First-principles data

Compound	Symmetry	System	Functional	Remark	Result
Cs8Ag3AuBi4	C2/m	-	hybrid DFT (HSE06)	doubtful: it includes the strain energy of another functional's geometry	energy of mixing from Cs2AuBi and Cs2AgBi in the Cmcm structure 1.046 meV/atom
ordered Cs$_{0.6}$Li$_{0.4}$Br	Imm2	neutral vacant Li site, simulation box of 30 atoms	DFT (PBEsol)	doubtful	net spin moment of the cell 0.318 μB; largest spin moment on one atom 0.139 μB
CrPtPd6	P4/mmm	Au substituting for Pt, 1 in 4	DFT (PBEsol)	-	substitution energy -0.11 eV
Y2V2O7	Fd-3m	Mo substituting for Y, 1 in 8	DFT (PBEsol)	-	substitution energy 6.48 eV
La$_8$AgGa$_2$	C2/m	(010) slab, 7.7 Å thick film	hybrid DFT (HSE06)	doubtful: it includes the strain energy of another functional's geometry	surface energy 0.78 J/m2
Ge2SSe	P3m1	neutral Ge vacancy (site 5 of 6), 48-atom cell, from the pure elements	hybrid DFT (HSE06)	doubtful: it includes the strain energy of another functional's geometry	formation energy -0.37 eV
WRu$_2$Zn	Fm$\bar{3}$m	-	PET-OMat-S (machine-learned potential)	-	formation energy -0.10 eV/atom
Nb$_2$FeB$_2$	P4/mbm	-	DFT (LDA)	-	density of states within about 0.4 eV of the Fermi level 0.586 states/eV per atom; spin polarisation near the Fermi level 35.03 %; largest spin moment on one atom 1.406 μB; orbital moment of the most magnetic element 0.037 μB